Compound & Symmetry & Method & Result & experimental value \\
\hline
TaV3O8 & C2 & r2SCAN+U & ρ 6.10 g/cm^3; energy above the convex hull of competing phases 15 meV atom⁻¹ & - \\
BaAgBi & P6_3/mmc & r2SCAN+rVV10 & ρ 7.69 g/cm^3; energy above the convex hull of competing phases -53 meV atom⁻¹; cohesive energy E_c 3.44 eV/atom; electronic DOS g(E_F) 0.00 per eV per atom & - \\
CaMnSi2O6 & C2/c & r2SCAN+U & ρ 3.55 g/cm^3; energy above the convex hull of competing phases 0 meV atom⁻¹ & density 3.4 g/cm³ (johannsenite) \\
CeCoInCl6 & Pc & r2SCAN+U & ρ 3.41 g/cm^3; energy above the convex hull of competing phases 146 meV atom⁻¹ & - \\
NbCo2P3 & P-6m2 & r2SCAN+rVV10 & ρ 6.45 g/cm^3; cohesive energy E_c 5.24 eV/atom; electronic DOS g(E_F) 0.56 per eV per atom & - \\
low-temperature phase MnBi & - & r2SCAN & ρ 9.01 g/cm^3; energy above the convex hull of competing phases -45 meV atom⁻¹; cohesive energy E_c 2.80 eV/atom; electronic DOS g(E_F) 0.37 per eV per atom & density 9.013 g/cm³ (low-temperature phase (LTP), calculated from unit cell) \\
Al2MoO6 & P2_1/c & r2SCAN & ρ 4.38 g/cm^3; energy above the convex hull of competing phases 67 meV atom⁻¹; cohesive energy E_c 6.03 eV/atom & - \\
HfTi5C6 & C2/m & r2SCAN & ρ 6.42 g/cm^3; energy above the convex hull of competing phases 30 meV atom⁻¹; cohesive energy E_c 7.26 eV/atom; electronic DOS g(E_F) 0.13 per eV per atom & - \\
half-Heusler YPtBi & - & r2SCAN+rVV10 & ρ 11.01 g/cm^3; energy above the convex hull of competing phases -160 meV atom⁻¹; cohesive energy E_c 5.49 eV/atom; electronic DOS g(E_F) 0.01 per eV per atom & - \\
CuIn2Ge2N5 & Cmc2_1 & r2SCAN & ρ 6.26 g/cm^3; energy above the convex hull of competing phases 56 meV atom⁻¹; cohesive energy E_c 4.10 eV/atom & - \\
Fe2As & Pmmn & r2SCAN+rVV10 & ρ 7.62 g/cm^3; cohesive energy E_c 4.35 eV/atom; electronic DOS g(E_F) 0.493 per eV per atom & - \\
InReS3 & P-1 & r2SCAN+rVV10 & ρ 6.06 g/cm^3; energy above the convex hull of competing phases 23 meV atom⁻¹; cohesive energy E_c 4.64 eV/atom & - \\
Ti5VCrBi & P4/mmm & r2SCAN & ρ 6.43 g/cm^3; energy above the convex hull of competing phases 123 meV atom⁻¹; cohesive energy E_c 4.21 eV/atom; electronic DOS g(E_F) 0.84 per eV per atom & - \\
MnTe2 & Pnnm & r2SCAN & ρ 6.00 g/cm^3; energy above the convex hull of competing phases 26 meV atom⁻¹; electronic DOS g(E_F) 0.16 per eV per atom & MnTe2 (Pa-3): density 6.15 g/cm³ (from lattice constant) \\
Mn2SBr2 & Cmcm & r2SCAN+rVV10 & ρ 3.88 g/cm^3; cohesive energy E_c 3.67 eV/atom & - \\
BiInTe & P-3m1 & optB86b-vdW & ρ 6.93 g/cm^3; energy above the convex hull of competing phases 32 meV atom⁻¹; electronic DOS g(E_F) 0.10 per eV per atom & - \\